Simulation summary

Task: estimate the PBE0-D3(BJ) result for the gas-phase reaction Rh(acac)(C2H4)2 → Rh(C2H4)2 + acac (acac: acetylacetonato) (remark: not checked against measurements).
Answer: bond dissociation enthalpy at 298 K 351.1 kJ/mol and reaction entropy at 298 K and 1 bar 225 J/(mol K)

Q: What does ωB97M(2)//PBE0-D3(BJ) give for the gas-phase reaction BEtCl2 → BEtCl + Cl (remark: not checked against measurements)?
A: The bond dissociation enthalpy at 298 K is 511.6 kJ/mol.

Q: What does ωB97M(2)//PBE0-D3(BJ) give for the gas-phase reaction Zr(NMe2)3(OMe) → Zr(NMe2)3 + OMe (remark: not checked against measurements)?
A: The bond dissociation enthalpy at 298 K is 482.6 kJ/mol.

Task: estimate the r2SCAN-D4//PBE0-D3(BJ) result for the gas-phase reaction CHBr3 → CBr3 + H.
Answer: bond dissociation enthalpy at 298 K 367.4 kJ/mol

Q: What does r2SCAN-D4//PBE0-D3(BJ) give for the gas-phase reaction Fe(CO)4(NH3) → Fe(CO)3(NH3) + CO (remark: this method missed its lab check; a ground state's spin is unsure)?
A: The bond dissociation enthalpy at 298 K is 144.0 kJ/mol.

Q: What does r2SCAN-D4//PBE0-D3(BJ) give for the gas-phase reaction AlH2(OMe) → AlH(OMe) + H (remark: not checked against measurements)?
A: The bond dissociation enthalpy at 298 K is 335.8 kJ/mol.

Q: What does r2SCAN-D4//PBE0-D3(BJ) give for the gas-phase reaction MoF5(NH2) → MoF5 + NH2 (remark: not checked against measurements)?
A: The bond dissociation enthalpy at 298 K is 241.6 kJ/mol.

Task: estimate the PBE0-D3(BJ) result for the gas-phase reaction ZnH(NH2) → Zn(NH2) + H.
Answer: bond dissociation enthalpy at 298 K 326.6 kJ/mol and reaction entropy at 298 K and 1 bar 113 J/(mol K)

Q: What does ωB97M-V//PBE0-D3(BJ) give for the gas-phase reaction Sn(NH2)3(NMe2) → Sn(NH2)3 + NMe2 (remark: not checked against measurements)?
A: The bond dissociation enthalpy at 298 K is 245.3 kJ/mol, the Gibbs energy of reaction at 298 K and 1 bar is 190 kJ/mol, the Gibbs energy of reaction at 500 K and 1 bar is 151 kJ/mol and the Gibbs energy of reaction at 700 K and 1 bar is 114 kJ/mol.

Q: What does r2SCAN-D4//PBE0-D3(BJ) give for the gas-phase reaction Al(hfac)3 → Al(hfac)2 + hfac (hfac: hexafluoroacetylacetonato) (remark: not checked against measurements; the program warned about an electronic state)?
A: The bond dissociation enthalpy at 298 K is 393.1 kJ/mol.

Task: estimate the r2SCAN-D4//PBE0-D3(BJ) result for the gas-phase reaction VCl3(NH2) → VCl3 + NH2 (remark: not checked against measurements).
Answer: bond dissociation enthalpy at 298 K 304.8 kJ/mol

Q: What does CCSD(T)//PBE0-D3(BJ) give for the gas-phase reaction Sn(acac)2 → Sn(acac) + acac (acac: acetylacetonato) (remark: not checked against measurements)?
A: The bond dissociation enthalpy at 298 K is 350.5 kJ/mol.